First-principles data

Sm-type Li (11-20) surface, 6.1 Å thick
functional: PBEsol
E_surf: 0.50 J/m^2